## BiMgO<sub>3</sub> (R-3, rhombohedral)
DFT-r2SCAN results
shear modulus: 70.5 GPa
Young's modulus: 180 GPa
Poisson ratio: 0.27
density: 6.94 g/cm³
hydrostatic bulk modulus: 132 GPa
universal anisotropy index: 0.03

## La<sub>3</sub>Ni<sub>3</sub>Cu (Cmcm, orthorhombic)
DFT-r2SCAN results
electrons per atom (filled shells, Cu 3d): 9.7
band centre from the Fermi level (filled shells, Cu 3d): -3.17 eV